Simulation summary

| formula | space group | system | method | H vacancy migration barrier [eV] |
|---|---|---|---|---|
| Ba2MgH6 | P-3m1, No. 164 | ion: H, by: vacancy, directions: 1 | r2SCAN (on a learned potential's structures, which DFT didn't relax again where its forces were small, with any size correction from that potential's own relaxations) | 0.32 |